First-principles data

When Sc2MgPt4Zn (R-3m) is calculated with r²SCAN, the ε_2^inter(0.5 eV) is 90, the ε_2^inter(0.75 eV) is 36, the ε_2^inter(1 eV) is 12, the ε_2^inter(1.25 eV) is 7.8, the ε_2^inter(1.5 eV) is 7.5 and the ε_2^inter(2 eV) is 4.5.

We ran r²SCAN on Al6 Mo1 (Cmcm) and found that its ε_2^inter(3 eV) is 31 and its ε_2^inter(5 eV) is 11.

When Pd1 Ti1 Zn1 (I4mm) is calculated with r²SCAN, the ε_2^inter(0.5 eV) is 26, the ε_2^inter(0.75 eV) is 20, the ε_2^inter(1 eV) is 27, the ε_2^inter(1.25 eV) is 30, the ε_2^inter(1.5 eV) is 34 and the ε_2^inter(2 eV) is 19.

When Y2AuAl2 (P4/mbm) is calculated with r²SCAN, the ε_2^inter(3 eV) is 10 and the ε_2^inter(5 eV) is 8.9.

We ran r²SCAN+rVV10 on 3R-NbSe₂ and found that its ε_2^inter(3 eV) is 9.2 and its ε_2^inter(5 eV) is 13.

We ran r²SCAN on V5W3 (Cmmm) and found that its ε_2^inter(0.5 eV) is 46, its ε_2^inter(0.75 eV) is 25, its ε_2^inter(1 eV) is 20, its ε_2^inter(1.25 eV) is 22, its ε_2^inter(1.5 eV) is 25 and its ε_2^inter(2 eV) is 24.

We ran r²SCAN on Au2 In1 Sc3 (P4/mmm) and found that its ε_2^inter(0.5 eV) is 52, its ε_2^inter(0.75 eV) is 27, its ε_2^inter(1 eV) is 20, its ε_2^inter(1.25 eV) is 18, its ε_2^inter(1.5 eV) is 16 and its ε_2^inter(2 eV) is 13.

We ran r²SCAN on Bi1 Ca1 Ga2 (P4/mmm) and found that its ε_2^inter(3 eV) is 8.5 and its ε_2^inter(5 eV) is 5.2.

We ran r²SCAN on Co1 Ni4 V3 (I4/mmm) and found that its ε_2^inter(0.5 eV) is 66, its ε_2^inter(0.75 eV) is 63, its ε_2^inter(1 eV) is 51, its ε_2^inter(1.25 eV) is 48, its ε_2^inter(1.5 eV) is 45 and its ε_2^inter(2 eV) is 36.

We ran r²SCAN on Gd2Mn3Cu9P7 (P-6) and found that its ε_2^inter(3 eV) is 15 and its ε_2^inter(5 eV) is 8.7.

When La6 Pt1 S2 Se3 (C2/m) is calculated with r²SCAN+rVV10, the ε_2^inter(3 eV) is 3.1 and the ε_2^inter(5 eV) is 6.9.

When Ge1 Ti1 Y1 (P4/nmm) is calculated with r²SCAN, the ε_2^inter(0.5 eV) is 14, the ε_2^inter(0.75 eV) is 15, the ε_2^inter(1 eV) is 16, the ε_2^inter(1.25 eV) is 22, the ε_2^inter(1.5 eV) is 18 and the ε_2^inter(2 eV) is 19.